| formula | symmetry | case | functional | remark | result |
|---|---|---|---|---|---|
| melt-quenched amorphous InGaZnO4 (quench rate 270 K/ps) | - | O atom (bonded to 1 In, 1 Ga and 1 Zn; to 2 In, 1 Ga and 1 Zn without the defect; 2.23 Å from the defect) at an O vacancy holding one H (charge -1; as H on metal; the missing O was bonded to 1 In and 2 Ga; nearest metals Ga at 1.7 Å, Ga at 1.8 Å, In at 2.5 Å, Ga at 3.4 Å and Zn at 3.4 Å) | r²SCAN | not checked against measurements; a learned potential made the glass; metals trap two of the electrons, and in HSE06 such forms are almost never as stable as charge +1; includes a lasting rearrangement of the glass; without the cell's charged background, about 0.2 eV higher per unit of positive charge; with the core hole its sign may differ | initial-state O 1s core-level shift (CLS) from the mean O binding energy in the defect-free film 0.24 eV; initial-state O 1s core-level binding energy shift relative to the same atom in the defect-free structure -0.13 eV |
| monoclinic zirconia | #14 | substitutional phosphorus impurity at the oxygen site (P(O)), 4e Wyckoff site with mixed coordination by zirconium (3) and oxygen (1), ⟨d⟩ = 2.21 Å over all neighbours | HSE | - | d_min(P–O), q = +5 1.57 Å; magnitude of the P displacement from its lattice site for defect charge +5 1.33 Å; d_min(P–O), q = +3 1.64 Å; magnitude of the P displacement from its lattice site for defect charge +3 1.36 Å; d_min(P–O), q = +1 1.74 Å; magnitude of the P displacement from its lattice site for defect charge +1 1.38 Å |
| reaction SiFCl2(g) + e⁻ → SiFCl(g) + Cl⁻(g) | - | - | PBE0-D3(BJ)//ωB97X-D3(BJ) | not checked against measurements | thermochemical threshold Eth(0 K) -0.61 eV |
| gas-phase dissociative electron attachment e⁻ + SiMe2(OtBu) → SiMe(OtBu) + CH3⁻ | - | - | r2SCAN-D4//ωB97X-D3(BJ) | not checked against measurements | thermochemical threshold Eth(0 K) 2.45 eV |
| rhombohedral germanium telluride | - | substitutional boron impurity at the tellurium site (B(Te)), atoms exchanged with reservoirs of the pure elements | r2SCAN+rVV10 with HSE06 band edges | not checked against measurements | midgap formation energy 2.30 eV; most stable charge state with the Fermi level at midgap -3 e |
| bare W(110) | - | reaction HfCp(NMe2)3 → Hf(C5H5)(NMe2)2* + NMe2* (HfCp(NMe2)3 = (cyclopentadienyl)tris(dimethylamido)hafnium) at a full inhibitor layer of butyl(dimethylamino)dimethylsilane (bound by SiMe2(nBu)(NMe2) → SiC8H20N* + ½ H2; 2.0 per nm²), less one molecule per cell,, 1.48 nm² cell, gas at 10 Pa | transition-state theory on optB88-vdW//r2SCAN+rVV10 | not checked against measurements; from a constrained structure, not a true saddle; other bonds change too; the top may be a constrained point on the way into the layer; with estimated vibrations | log10(r_net / s⁻¹) per site at 150 °C, competing reactions neglected -6.8; log10(r_net / s⁻¹) per site at 250 °C, competing reactions neglected -6.8; log10(r_net / s⁻¹) per site at 350 °C, competing reactions neglected -6.9 |
| a-SiO2 (4.1 OH/nm²) | - | reaction O-[C4H12NSi]* + HfCp2Cl2 → O-Hf(C5H5)2Cl* + [C4H12NSi]Cl (HfCp2Cl2 = dichlorobis(cyclopentadienyl)hafnium) at a full inhibitor layer of bis(dimethylamino)dimethylsilane (bound by SiMe2(NMe2)2 + H* → SiC4H12N* + C2H7N; 2.1 per nm²), less one molecule per cell,, 1.45 nm² slab cell, gas phase at 10 Pa | transition-state theory on HSE06-D3(BJ)//r2SCAN+rVV10 | not checked against measurements; a spectator ligand has slipped on or left its metal; one patch of a glass that a learned potential made; the reference layer relaxed to a lower form; the slab has a lower form; with estimated vibrations | log10(r_net / s⁻¹) per site at 150 °C, competing reactions neglected -28.8; log10(r_net / s⁻¹) per site at 250 °C, competing reactions neglected -23.7; log10(r_net / s⁻¹) per site at 350 °C, competing reactions neglected -20.2 |
| a-In–Ga–Zn–O with cation ratio In:Ga:Zn = 2:3:1 | - | H atom (neighbours Ga at 1.65 Å (which has 3 O), Ga at 1.75 Å (4 O); nearest O at 2.53 and 2.53 Å) at an O vacancy holding one H (charge -1; as H on metal; the missing O was bonded to 1 In and 2 Ga; nearest metals Ga at 1.6 Å, Ga at 2.2 Å, In at 2.5 Å, Ga at 2.7 Å and Ga at 3.5 Å) | r²SCAN | such values missed their lab check, which had only other elements; a learned potential made the glass; it may ionize in a larger cell; metals trap two of the electrons, and in HSE06 such forms are almost never as stable as charge +1 | ²H quadrupole coupling C_Q (eQV_zz/h) 0.099 MHz; asymmetry ηQ of the quadrupole coupling tensor 0.05 |
| bare Mo(110) | - | reaction Mo(NMe2)4 → C8H23MoN4* + H* (by C-H scission; Mo(NMe2)4 = tetrakis(dimethylamido)molybdenum) at a full inhibitor layer of acetylacetone (enol) (bound by Hacac → C5H7O2* + ½ H2; 3.3 per nm²), 1.54 nm² cell | r2SCAN+rVV10 | not checked against measurements; a product has no bond to the surface, and might desorb | ΔE, separated reactants → adsorbed products 0.16 eV |
| SiH2(NHtBu)2 adsorbed on amorphous HfO2 with 6.7 OH per nm² | - | molecularly adsorbed at 0.42 per nm² | ωB97M-V//r2SCAN+rVV10 | not checked against measurements; one small patch, and a learned potential made the glass | adsorption energy, negative when adsorption is favourable -1.38 eV |
| AlN (aluminum nitride) | - | phosphorus interstitial defect (P(i)), at the chemical-potential limit giving the lowest formation energy, Δμ(P) = 0 eV (elemental reference) | r2SCAN with HSE06 band edges | a lower state may be missing; an unsure finite-size correction; not checked against measurements | formation energy at the VBM for charge state +5 -1.25 eV; formation energy at the VBM for charge state +4 0.14 eV; formation energy at the VBM for charge state +3 1.20 eV; formation energy at the VBM for charge state +2 3.44 eV |
| cation–anion codoped Pca2₁ ZrO2 (La on 6.25% of cation sites, H on 3.12% of anion sites) | - | mechanically free, single Zr30La2O62H2 SQS, monodomain, long axis as 1, polarization as 3, sign of P taken from the fluorite reference | HSE | not checked against measurements | C44 86 GPa; C55 74 GPa; C66 108 GPa |
| pair of neutral Si and V atoms in vacuum | - | unrestricted formalism, lowest electronic state obtained | scalar-relativistic ωB97M-V | unlike r2SCAN's | net number of unpaired electrons at 0.35 Å 1 |
| amorphous In2O3 (a-In2O3) | - | O atom (bonded to 4 In; to 5 In without the defect; 2.97 Å from the defect) at an O vacancy (charge +2; the missing O was bonded to 3 In; nearest metals In at 2.1 Å, In at 2.5 Å, In at 3.3 Å, In at 3.4 Å and In at 3.5 Å) | HSE06 on r2SCAN geometries | such values missed their lab check; a learned potential made the glass; includes a lasting rearrangement of the glass | ¹⁷O quadrupolar coupling constant C_Q 2.27 MHz |
| one Re atom on free-standing monolayer 1H-MoS2 with O in place of one S of the upper face | - | - | r2SCAN+rVV10 | not checked against measurements; a trap on the path costs more to leave; from below, a trap on the path costs more to leave | energy barrier for penetration through the sheet from above, measured from the landing site 1.57 eV; out-of-plane diffusion barrier across the sheet from the bottom side, from the landing site 1.41 eV |
| CHOH* dissociation to COH* + H* on the TiN(100) surface exposing both N and Ti | - | - | harmonic transition-state theory on RPBE//rev-vdW-DF2 | - | base-10 logarithm of the forward reaction rate constant in s⁻¹ at 200 °C 2.0; base-10 logarithm of the forward reaction rate constant in s⁻¹ at 300 °C 4.0; base-10 logarithm of the forward reaction rate constant in s⁻¹ at 400 °C 5.5; log10 of the reverse rate constant in s⁻¹ at 300 °C, per site at unit coverages 10.5 |
| zinc-blende Si0.5Ge0.5 | - | vacancy–hydrogen complex (V(Si)–H(i)), an ordered alloy, charge -1, C3v symmetry, atom: the defect's H, with 1 Ge as neighbours | r²SCAN | the ground state's spin is unsure; another spin is lower in r2SCAN | maximum eigenvalue of the atom's 3×3 on-site Hessian block (all other atoms frozen) 15.2 eV/Å²; middle eigenvalue of the on-site force-constant matrix with all other atoms held fixed 1.03 eV/Å²; smallest eigenvalue of the on-site force-constant matrix with all other atoms held fixed 0.96 eV/Å²; harmonic ZPE(H) − ZPE(D) 55 meV |
| gas-phase dissociative ionization e⁻ + Mo(PhEt) → Mo + PhEt⁺ + 2 e⁻ | - | PhEt: ethylbenzene | PBE0-D3(BJ)//ωB97X-D3(BJ) | not checked against measurements | thermochemical threshold Eth(0 K) 9.50 eV |
| reaction Ru(C2H5)Cp(CO)2* → Ru(C2H4)Cp(CO)2* + H* on Ru(0001) precovered with 5.0 C2H5 per nm² | - | surface cell area 1.59 nm² | optB88-vdW//rev-vdW-DF2 | the same calculation in rev-vdW-DF2 missed its lab check on clean surfaces' barriers; the layer rearranges into a higher form than its reference, and a lower one may exist; the search may have missed a lower arrangement of the layer; it binds differently on the clean surface | coverage-induced shift of the transition-state energy from its clean-surface value, both relative to the gas phase 1.79 eV |
| one Au atom on free-standing pristine graphene, at 4% biaxial tension | - | - | HSE06+rVV10 on r2SCAN+rVV10 geometries | not checked against measurements | activation energy for penetration of the sheet from the site where it lands 9.43 eV |
| the Ca vacancy on Ca-terminated C15 Al2Ca(111) | - | top atoms shifted to the lowest form found in the cut's own cell | r2SCAN + transition-state theory with r2SCAN vibrations | this method missed its lab check on pure metals' adatoms; this form of the face wouldn't be stable in equilibrium | log10 D of the defect itself, not weighted by its concentration, in cm²/s at 300 °C -6.6 |
| gas-phase dissociative electron attachment e⁻ + Ta(NtBu)(NEt2) → Ta(NtBu) + NEt2⁻ | - | - | PBE0-D3(BJ)//ωB97X-D3(BJ) | not checked against measurements | thermochemical threshold Eth(0 K) 3.11 eV |
| Cu(CF3C(O)CC(CF3)O)(vtms) adsorbed on Cu(111) | - | vtms: vinyltrimethylsilane, SiC5H12 | rev-vdW-DF2 | some starts fell apart, so it may be short-lived | maximum O-C bond length within the adsorbate 1.30 Å; copper–oxygen bond length in the adsorbate 2.08 Å; maximum C-F bond length within the adsorbate 1.36 Å |
| CHNH adsorbed on Co(0001) | - | - | optB88-vdW//rev-vdW-DF2 | the same calculation in rev-vdW-DF2 missed its lab check | formation energy relative to CH4(g), NH3(g) and H2(g) 1.18 eV |